{"compound": "Be₂Zn₃S₃Se₂", "space_group": "R3m, #160", "method": "PBEsol", "harmonic average of the effective mass of holes over crystal directions [m₀]": 0.450}
{"compound": "SnWO₅", "space_group": "Pm, #6", "method": "PBE", "remark": "doubtful", "harmonic average of the effective mass of holes over crystal directions [m₀]": 2.049}
{"compound": "LaYSc₂O₆", "space_group": "I-42m, #121", "system": "+1.5% biaxial strain parallel to (110)", "method": "PBEsol", "remark": "doubtful", "harmonic average of the effective mass of holes over crystal directions [m₀]": 0.958}
{"compound": "In3AlB2N6", "space_group": "Cm", "system": "on the lattice of Ga3AlB2N6", "method": "PBEsol", "remark": "doubtful", "harmonic average of the effective mass of holes over crystal directions [m₀]": 0.638}
{"compound": "ordered HfSn₀.₅Ge₀.₅O₄", "space_group": "Cm, #8", "method": "r2SCAN", "remark": "doubtful", "harmonic average of the effective mass of holes over crystal directions [m₀]": 5.150}
{"compound": "HfS2", "system": "sheet", "method": "r2SCAN", "harmonic average of the effective mass of holes over crystal directions [m₀]": 0.269}
{"compound": "ordered Ge₀.₅Si₀.₅O₂", "space_group": "Cmmm, #65", "system": "external pressure of 3 GPa", "method": "PBE", "harmonic average of the effective mass of holes over crystal directions [m₀]": 1.269}
{"compound": "lithium manganese arsenate (LiMnAsO₄)", "space_group": "Pnma, #62", "method": "PBE", "remark": "not the ground state", "harmonic average of the effective mass of holes over crystal directions [m₀]": 2.191, "largest on-site spin moment [μ_B]": 4.137}
{"compound": "ordered Mg₀.₂₅Zn₀.₇₅O", "space_group": "P3m1, #156", "system": "(0001)-plane biaxial strain: +2.4%, cell clamped out of plane", "method": "PBEsol", "harmonic average of the effective mass of holes over crystal directions [m₀]": 0.768, "total energy per atom referenced to zero strain [meV/atom]": 12.60, "direction-averaged in-plane stress σip (positive for tension) [GPa]": 6.971}
{"compound": "ordered Ga₀.₇₅In₀.₂₅N", "space_group": "Amm2, #38", "method": "revTPSS", "harmonic average of the effective mass of holes over crystal directions [m₀]": 0.229}
{"compound": "Mg3ScGaO6", "space_group": "R3m", "system": "+2.25% shear strain between [1-100] and [0001]", "method": "PBE", "harmonic average of the effective mass of holes over crystal directions [m₀]": 1.247}
{"compound": "ordered Zn₀.₅Cd₀.₅Se₀.₅Te₀.₅", "space_group": "Pmm2, #25", "system": "+2% axial strain along [010] at fixed cross-section", "method": "PBEsol", "harmonic average of the effective mass of holes over crystal directions [m₀]": 0.141, "total energy per atom referenced to zero strain [meV/atom]": 2.615, "uniaxial stress (tension positive) [GPa]": 1.607}
{"compound": "cubic yttrium(III) oxide", "space_group": "Ia-3, #206", "system": "(001)-plane biaxial strain: -3%, cell clamped out of plane", "method": "PBEsol", "remark": "doubtful", "harmonic average of the effective mass of holes over crystal directions [m₀]": 3.888}
{"compound": "ordered W₀.₅Mo₀.₅O₃", "space_group": "P4cc, #103", "method": "PBEsol", "remark": "doubtful", "harmonic average of the effective mass of holes over crystal directions [m₀]": 1.912}
{"compound": "NaSrLaTeO6", "space_group": "F-43m", "method": "PBE", "remark": "doubtful", "harmonic average of the effective mass of holes over crystal directions [m₀]": 1.319}
{"compound": "scandium orthotantalate (ScTaO₄)", "space_group": "I-4m2, #119", "method": "LDA", "harmonic average of the effective mass of holes over crystal directions [m₀]": 1.868}
{"compound": "AlB7N8", "space_group": "Imm2", "method": "PBE+D3(BJ)", "remark": "doubtful", "harmonic average of the effective mass of holes over crystal directions [m₀]": 1.259}
{"compound": "fluorite cadmium difluoride", "space_group": "Fm-3m, #225", "system": "-1.5% [110] uniaxial strain", "method": "WC", "remark": "doubtful", "harmonic average of the effective mass of holes over crystal directions [m₀]": 2.744}
{"compound": "BiInGa2O6", "space_group": "P-3m1", "method": "LAK", "harmonic average of the effective mass of holes over crystal directions [m₀]": 2.048}
{"compound": "GaAl₂P₂As", "space_group": "P3m1, #156", "method": "PBEsol", "harmonic average of the effective mass of holes over crystal directions [m₀]": 0.259}
{"compound": "ordered Mg₀.₅Zn₀.₅SnO₃", "space_group": "R3, #146", "system": "-0.75% biaxial strain parallel to (0001)", "method": "PBE", "harmonic average of the effective mass of holes over crystal directions [m₀]": 2.067}
{"compound": "half-Heusler ScNiSb", "method": "PBEsol", "remark": "doubtful: the gap is so narrow that the bands may be inverted", "harmonic average of the effective mass of holes over crystal directions [m₀]": 0.354}
{"compound": "β-YDS", "space_group": "C2/m, #12", "system": "+2.25% [010]/[100] shear strain", "method": "PBE", "harmonic average of the effective mass of holes over crystal directions [m₀]": 2.684, "total energy per atom referenced to zero strain [meV/atom]": 1.075, "σ_shear [GPa]": 1.148}
{"compound": "YAlN₂", "space_group": "R-3m, #166", "method": "WC", "harmonic average of the effective mass of holes over crystal directions [m₀]": 0.451}